Simulation summary

The (101) surface of tetragonal BaNi2As2 (space group I4/mmm) (11.5 Å film) was studied in DFT-PBEsol, where its mean nearest-neighbour distance equals 2.480 angstrom, its slab thickness d between the centres of the outermost atoms equals 10.54 angstrom and its minimum interatomic distance equals 2.254 angstrom. The (11-20) surface of trigonal GaBNSb (space group P3m1) (8.6 Å film) was studied in DFT-PBEsol, where its mean nearest-neighbour distance equals 1.792 angstrom, its slab thickness d between the centres of the outermost atoms equals 7.851 angstrom and its minimum interatomic distance equals 1.396 angstrom. Within DFT (LDA), the (010) surface of monoclinic AuSe (space group C2/m) (7.5 Å film) is found to have a mean nearest-neighbour distance of 2.495 angstrom, a slab thickness d between the centres of the outermost atoms of 5.404 angstrom and a minimum interatomic distance of 2.458 angstrom. The (100) surface of orthorhombic TiMo (space group Cmmm) (9.4 Å film) was studied in DFT-PBEsol, where its mean nearest-neighbour distance equals 2.585 angstrom, its slab thickness d between the centres of the outermost atoms equals 7.715 angstrom and its minimum interatomic distance equals 2.539 angstrom. The (100) surface of monoclinic Sc2O3 (space group C2/m) (5.6 Å film) was studied in DFT-r2SCAN, where its mean nearest-neighbour distance equals 2.028 angstrom, its slab thickness d between the centres of the outermost atoms equals 4.282 angstrom and its minimum interatomic distance equals 2.009 angstrom. Within DFT-PBEsol, the (100) surface of Ti2BC (space group P21/m) (4.4 Å film) is found to have a mean nearest-neighbour distance of 2.005 angstrom, a slab thickness d between the centres of the outermost atoms of 3.017 angstrom and a minimum interatomic distance of 1.744 angstrom. Within DFT-PBEsol, the (010) surface of orthorhombic ScInAlN3 (space group Imm2) (6.7 Å film) is found to have a mean nearest-neighbour distance of 2.133 angstrom, a slab thickness d between the centres of the outermost atoms of 4.598 angstrom and a minimum interatomic distance of 2.055 angstrom. The (001) surface of monoclinic MnFe2Co2 (space group C2/m) (13.6 Å film) was studied in DFT-PBE, where its mean nearest-neighbour distance equals 2.419 angstrom, its slab thickness d between the centres of the outermost atoms equals 12.43 angstrom and its minimum interatomic distance equals 2.353 angstrom. The (100) surface of orthorhombic Co2NiSi6 (space group Immm) (3.8 Å film) was studied in DFT-PBE, where its mean nearest-neighbour distance equals 2.298 angstrom, its slab thickness d between the centres of the outermost atoms equals 2.144 angstrom and its minimum interatomic distance equals 2.286 angstrom. Within DFT-PBE, the (010) surface of monoclinic BaPI (space group Cc) (10.2 Å film) (remark: doubtful: the cells may differ in a second way, such as a distortion that only some of them made, so their differences needn't come from the stated change) is found to have a mean nearest-neighbour distance of 2.891 angstrom, a slab thickness d between the centres of the outermost atoms of 9.187 angstrom and a minimum interatomic distance of 2.085 angstrom. The (100) surface of orthorhombic KC (space group Immm) (7.0 Å film) was studied in DFT-PBEsol, where its mean nearest-neighbour distance equals 2.087 angstrom, its slab thickness d between the centres of the outermost atoms equals 4.563 angstrom and its minimum interatomic distance equals 1.265 angstrom. Within DFT-PBE, the (110) surface of HfSiO4 (space group F-43m) (8.7 Å film) is found to have a mean nearest-neighbour distance of 1.677 angstrom, a slab thickness d between the centres of the outermost atoms of 8.705 angstrom and a minimum interatomic distance of 1.548 angstrom. The (11-20) surface of InAlCTe (space group R3m) (7.2 Å film) was studied in DFT-PBEsol, where its mean nearest-neighbour distance equals 2.202 angstrom, its slab thickness d between the centres of the outermost atoms equals 6.839 angstrom and its minimum interatomic distance equals 1.907 angstrom. Within DFT-PBEsol, the (100) surface of TiTaGeSi3 (space group C2) (6.3 Å film) is found to have a mean nearest-neighbour distance of 2.562 angstrom, a slab thickness d between the centres of the outermost atoms of 4.503 angstrom and a minimum interatomic distance of 2.508 angstrom. The (11-20) surface of trigonal Pd2AgSn2 (space group P3m1) (4.4 Å film) was studied in DFT-PBEsol, where its mean nearest-neighbour distance equals 2.705 angstrom, its slab thickness d between the centres of the outermost atoms equals 2.425 angstrom and its minimum interatomic distance equals 2.676 angstrom. Within PBE+D3(BJ), a two-dimensional structure of rhombohedral SnZnSe2 (space group R3m) (4 layers) is found to have a mean nearest-neighbour distance of 2.564 angstrom, a thickness between the outermost atoms of 28.38 angstrom and an average layer-to-layer distance of 7.832 angstrom. The (110) surface of NiCuAl2 (space group P4/mmm) (4.1 Å film) was studied in DFT-PBE, where its mean nearest-neighbour distance equals 2.488 angstrom, its slab thickness d between the centres of the outermost atoms equals 2.181 angstrom and its minimum interatomic distance equals 2.459 angstrom. Within DFT-r2SCAN, the (11-20) surface of rhombohedral TiCrC2 (space group R-3m) (7.3 Å film) is found to have a mean nearest-neighbour distance of 1.973 angstrom, a slab thickness d between the centres of the outermost atoms of 6.037 angstrom and a minimum interatomic distance of 1.855 angstrom. Within DFT-PBE, the (110) surface of rock-salt TiC (space group Fm-3m) (6.1 Å film) is found to have a mean nearest-neighbour distance of 2.032 angstrom, a slab thickness d between the centres of the outermost atoms of 4.465 angstrom and a minimum interatomic distance of 2.010 angstrom. The (100) surface of tetragonal ZrCuSiP (space group P4/nmm) (3.6 Å film) was studied in DFT-PBEsol, where its mean nearest-neighbour distance equals 2.367 angstrom, its slab thickness d between the centres of the outermost atoms equals 2.768 angstrom and its minimum interatomic distance equals 2.272 angstrom. Within DFT-PBE, the (11-20) surface of hexagonal CoCu (space group P-6m2) (7.5 Å film) is found to have a mean nearest-neighbour distance of 2.394 angstrom, a slab thickness d between the centres of the outermost atoms of 6.233 angstrom and a minimum interatomic distance of 2.325 angstrom. Within DFT-PBE, the (010) surface of HfZrNbN3 (space group Imm2) (9.0 Å film) is found to have a mean nearest-neighbour distance of 2.201 angstrom, a slab thickness d between the centres of the outermost atoms of 7.074 angstrom and a minimum interatomic distance of 2.130 angstrom. Within DFT-PBE, the (110) surface of tetragonal Ti3Pd5 (space group P4/mmm) (4.7 Å film) is found to have a mean nearest-neighbour distance of 2.549 angstrom, a slab thickness d between the centres of the outermost atoms of 2.335 angstrom and a minimum interatomic distance of 2.527 angstrom. Within DFT-PBEsol, the (11-20) surface of hexagonal TaMoCN (space group P-6m2) (10.8 Å film) is found to have a mean nearest-neighbour distance of 2.044 angstrom, a slab thickness d between the centres of the outermost atoms of 9.810 angstrom and a minimum interatomic distance of 1.995 angstrom.